Computed values

At the HSE06 level, NiLaCa2Sr in P4/mmm, no. 123 (biaxially strained by -0.75% in the (100) plane) (remark: without LO-TO splitting) shows a top zone-centre optical mode of 187 cm^-1.